formula & symmetry & case & theory & remark & result \\
\hline
tetragonal lanthanum oxyfluoride & No. 129 & La interstitial, under the most favorable growth conditions for the defect & r2SCAN with HSE06 band edges & further charges may be stable & E$_{form}$ at the VBM (q = +3) -7.69 eV; E$_{form}$ at the VBM (q = +2) -4.18 eV \\
MgGa$_2$Se$_2$S$_2$ & No. 166 & self-trapped hole (STH) & r2SCAN+rVV10 & - & self-trapping energy 0.06 eV; energy level above the valence band maximum 0.75 eV; lattice deformation energy 0.69 eV \\
C40 chromium disilicide & - & interstitial H atom, under the most favorable growth conditions for the defect & r2SCAN with HSE06 band edges & - & E$_{form}$ at the VBM (q = +1) 1.77 eV; E$_{form}$ at the VBM (q = 0) 2.72 eV; E$_{form}$ at the VBM (q = -1) 4.76 eV \\
LaFeGe3 & I4mm & (101) surface, ending in Ge over Ge and Fe & r²SCAN & - & vacuum work function 4.86 eV \\
Sc$_2$Se$_2$S & No. 12 & interstitial H atom, under the most favorable growth conditions for the defect & r2SCAN with HSE06 band edges & - & defect formation energy E^f for a mid-gap Fermi level 1.19 eV \\
Zn$_4$(P$_2$S$_6$)$_3$ & No. 12 & - & r2SCAN+rVV10 & - & computed electronic band gap of a single layer 2.02 eV; computed smallest direct gap of the isolated layer 2.03 eV \\
fluorite-type barium chloride(111) & - & outermost layer Cl, subsurface Ba & r2SCAN+rVV10 & - & perpendicular relaxation of the outermost chlorine atoms away from the slab's central plane 0.03 Å \\
orthorhombic LaGaO3 & Pnma & Ga vacancy, in the growth that favours it most & r2SCAN with HSE06 band edges & further charges may be stable & defect formation energy E^f for a mid-gap Fermi level 0.94 eV \\